hydroxylated (-111) surface of monoclinic ZrO<sub>2</sub> with 4.5 bridging OH groups per nm², S atom (bonded to H and C, and to Zr of the surface; donating an H bond to O) of intact adsorbed MeSH, adsorption density 0.75 nm⁻²
functional: PBEsol ΔSCF on r2SCAN+rVV10 geometries
remark: not checked against measurements; at best metastable, as a reacted form is lower
core-level S 2p3/2 binding-energy shift (relative to S bonded to H and C in gaseous MeSH): -1.01 eV